Th2S3-type Ti₂O₃ [Pnma] | r2SCAN+U | rms displacement at 298 K (Ti, a) 0.055 Å | rms displacement at 298 K (Ti, b) 0.053 Å | rms displacement at 298 K (Ti, c) 0.057 Å | rms displacement at 298 K (O, a) 0.060 Å | rms displacement at 298 K (O, b) 0.063 Å | rms displacement at 298 K (O, c) 0.062 Å
Al₂BiSb [I4̄2d], positive charge carriers (holes) | r2SCAN+SOC (remark: The undoped crystal's own electrons and holes change the coefficient by 10 μV/K or more up to 10¹⁸ per cm³ at 900 K, and the second set's often at heavier doping and lower temperature too. Those values hang on the gap, and on giving electrons and holes the same relaxation time. r2SCAN usually makes a gap too narrow. HSE06 gives these bands a gap of 0.86 eV) | highest power factor over relaxation time (300 K) 4.6 ×10¹⁰ W/(m K² s) | highest power factor over relaxation time (600 K) 13 ×10¹⁰ W/(m K² s) | highest power factor over relaxation time (900 K) 25 ×10¹⁰ W/(m K² s)
C5H12CuIN2S [P-1], holes | r2SCAN+SOC (remark: The holes are so heavy that they may hop rather than move in bands, which the calculation assumes) | Seebeck coefficient at 300 K (doping 1e+18 per cm³) 683 μV/K | Seebeck coefficient at 300 K (doping 1e+19 per cm³) 484 μV/K | Seebeck coefficient at 300 K (doping 1e+20 per cm³) 290 μV/K | Seebeck coefficient at 300 K (doping 1e+21 per cm³) 125 μV/K
CsCO₂N₅ [C2/c], conduction electrons | HSE06+SOC (remark: The electrons are so heavy that they may hop rather than move in bands, which the calculation assumes) | highest power factor over relaxation time (300 K) 3.0 ×10¹⁰ W/(m K² s) | highest power factor over relaxation time (600 K) 4.7 ×10¹⁰ W/(m K² s) | highest power factor over relaxation time (900 K) 4.8 ×10¹⁰ W/(m K² s)
Li6UO6 [R-3m], electrons | HSE06+SOC (remark: The electrons are so heavy that they may hop rather than move in bands, which the calculation assumes) | Seebeck coefficient at 600 K (doping 1e+18 per cm³) -814 μV/K | Seebeck coefficient at 600 K (doping 1e+19 per cm³) -615 μV/K | Seebeck coefficient at 600 K (doping 1e+20 per cm³) -416 μV/K | Seebeck coefficient at 600 K (doping 1e+21 per cm³) -212 μV/K
B₄C [Cm] | DFT-r2SCAN | largest Pockels coefficient 0.23 pm/V | largest n3r 4.11 pm/V | largest n3r over the permittivity along the field 0.56 pm/V
CuCd₂GaSe₄ [I4̄2m] | DFT-r2SCAN | band gap's slope at 300 K (by thermal expansion) -0.09 meV/K | band gap's zero point shift (by thermal expansion) -15 meV | band gap's shift at 300 K (by thermal expansion) -31 meV
Tl₂CdSnS₄ [I4̄2m], at 300 K | r2SCAN+rVV10 | lattice thermal conductivity 0.70 W/(m K) | isotopically pure lattice thermal conductivity 0.71 W/(m K) | lattice thermal conductivity in 100 nm grains 0.67 W/(m K) | lattice thermal diffusivity 0.46 mm²/s | isochoric heat capacity 1.54 MJ/(m³ K) | heat capacity weighted anharmonic linewidth percent of frequency 7.1
ordered Mg₀.₈Cd₀.₂S [P3m1], positive charge carriers (holes) | HSE06+SOC | Seebeck coefficient at 300 K (doping 1e+18 per cm³) 486 μV/K | Seebeck coefficient at 300 K (doping 1e+19 per cm³) 292 μV/K | Seebeck coefficient at 300 K (doping 1e+20 per cm³) 123 μV/K | Seebeck coefficient at 300 K (doping 1e+21 per cm³) 30 μV/K
Na₃BaSr₂Sb₃ [Amm2] | r2SCAN+rVV10 | rms displacement along one axis at 298 K (Na) 0.135 Å | rms displacement along one axis at 298 K (Ba) 0.112 Å | rms displacement along one axis at 298 K (Sr) 0.114 Å | rms displacement along one axis at 298 K (Sb) 0.105 Å
CaLaFeTiO6 [Pc] | r2SCAN+U | nearest neighbours (Ti–O) 1.95 Å | nearest neighbours (Fe–O) 2.01 Å | nearest neighbours (Ca–O) 2.37 Å | nearest neighbours (La–O) 2.40 Å
spinel MgIn₂S₄ | DFT-r2SCAN | theoretical least direct gap 2.20 eV